Simulation summary

With HSE06+D3, we obtain for orthorhombic rubidium superoxide (space group #71) a formation energy from the elements of -0.92 eV per atom. When RbO2 (CaC2 type, I4/mmm) is measured, the formation enthalpy is -288 kJ/mol. Calculations on tetragonal Be3CuPd2 (space group #123) with G₀W₀@r2SCAN yield a G0W0 electron lifetime at 2 eV of 8.9 fs, a λ_IMFP of electrons at an energy of 2 eV (G0W0) of 9.4 nm, a λ_IMFP of electrons at an energy of 5 eV (G0W0) of 2.2 nm, a τh at 2 eV (G₀W₀) of 13.2 fs and an inelastic scattering length of holes at 2 eV in the G0W0 approximation of 6.5 nm.